the gas-phase reaction [SnBr2]2 → 2 SnBr2 by a collision-limit estimate on CCSD(T)//PBE0-D3(BJ) (remark: not checked against measurements) -> common logarithm of an upper bound on the high-pressure-limit rate constant in s⁻¹ at 200 °C 7.1, common logarithm of an upper bound on the high-pressure-limit rate constant in s⁻¹ at 300 °C 9.1, common logarithm of an upper bound on the high-pressure-limit rate constant in s⁻¹ at 400 °C 10.6